Computed values

Formula & Symmetry & Case & Functional & Remark & Result \\
\hline
Ti4AgCu & P4/mmm & (110) slab, 4.1 Å thick film & DFT-r2SCAN & doubtful: it includes the strain energy of another functional's geometry & surface energy γ 1.99 J m-2 \\
Ga2Al3P2As3 & Imm2 & (100) surface, 8.0 Å film & DFT-PBEsol & - & calculated direct band gap 1.155 eV \\